Task: estimate the r2SCAN result for 193Ir Mössbauer spectroscopy of IrFe6Ge (space group P4/mmm, tetragonal).
Answer: Ir isomer shift δ (vs. Ir metal) 0.82 mm/s

Task: estimate the r2SCAN result for 193Ir Mössbauer spectroscopy of IrFeZr2 (space group Fm-3m, cubic).
Answer: Ir isomer shift δ (vs. Ir metal) 2.16 mm/s and quadrupole splitting ΔEQ of Ir 0.00 mm/s

Task: estimate the r2SCAN result for 193Ir Mössbauer spectroscopy of Al3Ir2La (space group P6/mmm, hexagonal).
Answer: Ir isomer shift δ (vs. Ir metal) 0.15 mm/s

Task: estimate the r2SCAN result for the 193Ir Mössbauer spectrum of IrPt3Sn4 (space group P2/m).
Answer: Ir isomer shift δ (vs. Ir metal) -0.34 mm/s